Computed values

cubic CoAl (Pm$\bar{3}$m), in tension along [100], other stresses relaxed by GGA-PBEsol => true tensile stress (at 15% tensile strain) 15.3 GPa, true tensile stress (at 17.5% tensile strain) 16.4 GPa, true tensile stress (at 20% tensile strain) 17.6 GPa, true tensile stress (at 22.5% tensile strain) 19.2 GPa, true tensile stress (at 25% tensile strain) 21.1 GPa